Within r²SCAN, CNbSiZr in #160 is found to have a formation energy of -0.62 eV/atom.

In the lab, Si (Fd-3m) shows a highest zone-centre phonon of 520 cm⁻¹ (Raman scattering). Within PBE, Si-I (remark: without LO-TO splitting) is found to have a maximum zone-center phonon frequency (no LO-TO splitting) of 503 cm-1.